Simulation summary

Calculations on the Vac_Si–O_i center in silicon (Si) (charge -1, spin 1/2, about C2v symmetry, nucleus: Si with 4 Si at 2.35 to 2.36 Å, 3.94 Å from the atom with the most spin, mean of 4 alike) with DFT-HSE06 (remark: the isotropic part lacks core polarization) yield a smallest-magnitude principal value of the ²⁹Si hyperfine tensor of -13.7 MHz, an intermediate-magnitude principal value of the ²⁹Si hyperfine tensor of -14.2 MHz and a ²⁹Si principal hyperfine coupling constant of largest magnitude of -20.4 MHz.